r2SCANh run on NaBiHf2O6 (space group R3), +3% uniaxial strain along [11-20] finished: calculated bandgap = 4.4 eV
rVV10 run on Bi2Te3-type In2Te3 (space group R-3m), -2.4% uniaxial strain along [0001] finished: density of states within about 0.2 eV of the Fermi energy = 0.322 states/eV per atom, strain-induced change in total energy = 1.942 meV/atom, uniaxial stress (tension positive) = -0.826 GPa
WC run on YAlCO (space group P63mc) finished: heat of formation = -1.7 eV per atom
r2SCAN run on tetragonal Hg4SSeTe2 (space group I-42m, No. 121), uniaxial strain ε = +1.2% along [110] finished: average strain perpendicular to the loading direction = -0.436 %
PBEsol run on Cs2SrI3Cl (space group Immm) finished: frequency of the lowest Γ-point optical mode (negative values denote imaginary frequencies) = -28.79 1/cm, average electronic part of the relative permittivity = 2.996, isotropically averaged refractive index n(λ → ∞) = 1.731
HSE06 run on monoclinic InZnTlI2Br4 (space group C2, No. 5) finished: effective mass of electrons = 0.92 m0
PBEsol run on zinc-blende MgSe, ε_biax = -1.5% in the (001) plane (remark: without LO-TO splitting) finished: highest optical phonon frequency at Γ = 278 1/cm
MACE-MPA-0 (machine-learned potential) run on tetragonal FeAuI4 (space group I-4, No. 82) (remark: not the ground state; without LO-TO splitting) finished: highest optical phonon frequency at Γ = 195 1/cm
PBEsol run on tetragonal Cd4PbSeTe4 (space group I4/mmm, No. 139), in the PbSn4SeTe4 lattice (remark: without LO-TO splitting) finished: highest optical phonon frequency at Γ = 105 1/cm
PBEsol run on PtNiCuAl3 (space group P3m1) finished: in-plane ρ0 × λ (⊥ c) = 10.66 10⁻¹⁶ Ω m², ρ0λ along c = 16.42 10⁻¹⁶ Ω m², Voigt-Reuss-Hill Poisson ratio ν_VRH = 0.340, speed of sound (longitudinal, polycrystalline) = 5.405 km/s, isotropic aggregate VS = 2.659 km/s, Debye temperature from elastic wave velocities = 378.1 K
GW (G₀W₀@HSE06) run on KNaAu2Se2 (space group Amm2) finished: calculated smallest direct gap = 3.302 eV
vdW-DF2 run on trigonal ZnMg2O3 (space group P3m1, No. 156), pressurized to 6 GPa finished: calculated smallest direct gap = 2.090 eV
HSE06 run on hexagonal TiW3C4 (space group P-6m2, No. 187) finished: density of states within about 0.2 eV of the Fermi energy = 0.243 states/eV per atom, spin polarization near the Fermi level = 35.50 %, highest spin moment of any atom = 0.355 Bohr magnetons
MACE-MPA-0 (machine-learned potential) run on wurtzite CdSe (space group P6_3mc, No. 186), uniaxial strain ε = -0.75% along [11-20] finished: strain-induced change in total energy = 0.193 meV/atom, uniaxial stress (tension positive) = -0.274 GPa
r2SCAN run on monoclinic Zr2Li3NaSe6 (space group C2, No. 5) finished: static dielectric constant κ = 29
PBEsol run on TaRuN2 (space group Pmma) finished: frequency of the lowest Γ-point optical mode (negative values denote imaginary frequencies) = 43.13 1/cm
r2SCAN run on Mg2Sn3S3Se2 (space group R-3m) finished: calculated smallest direct gap = 0.503 eV
HSE06 run on hexagonal Zn3Rh2La (space group P6/mmm, No. 191) finished: calculated bandgap = 0.0 eV
MACE-MPA-0 (machine-learned potential) run on tetragonal NiFe2W (space group P4/mmm, No. 123), pressurized to 2.5 GPa finished: frequency of the lowest Γ-point optical mode (negative values denote imaginary frequencies) = 120.7 1/cm
MACE-MPA-0 (machine-learned potential) run on tetragonal FeCu2Cl4 (space group I-42m, No. 121) finished: atomic volume = 23 Å^3/atom
r2SCAN run on ScGaZnO4 (space group R3m), -0.75% biaxial strain in the (0001) plane finished: calculated bandgap = 2.9 eV
PBEsol run on orthorhombic AuRb3I2 (space group Immm, No. 71) finished: frequency of the lowest Γ-point optical mode (negative values denote imaginary frequencies) = 30.28 1/cm, average electronic part of the relative permittivity = 3.130, isotropically averaged refractive index n(λ → ∞) = 1.769
r2SCAN+D3(BJ)-ATM run on orthorhombic Li2SiS3 (space group Cmc2_1, No. 36) finished: frequency of the lowest Γ-point optical mode (negative values denote imaginary frequencies) = 93.12 1/cm, average electronic part of the relative permittivity = 4.100, isotropically averaged refractive index n(λ → ∞) = 2.025
r2SCAN run on cubic Al2CuRu (space group Fm-3m, No. 225) finished: density of states within about 0.2 eV of the Fermi energy = 0.381 states/eV per atom, average band velocity magnitude at EF = 7.270 10⁵ m/s, directionally averaged bare plasma frequency = 6.593 eV, ρ0λ averaged over transport directions = 8.866 10⁻¹⁶ Ω m²